1. TiSnSb [Fddd], (100) surface, 8.2 Å film: r2SCAN+D3(BJ)-ATM average DOS within approximately ±0.2 eV of the Fermi level 0.723 states/eV per atom